Compound, Symmetry, Case, Theory, Result
hexagonal-diamond Ge (11-20) surface, -, "film thickness: 12.0 Å, termination: H", PBEsol, surface energy relative to the bulk and H2 molecules 0.381 J/m²
Mg4P2Se, P4/mmm, "Sb substituting for Se, 1 in 4", LDA, lattice constant a 5.300 Å; lattice constant c 5.249 Å; mean distance from the doped site to its 6 nearest neighbours 2.745 Å; change in volume per atom 2.337 %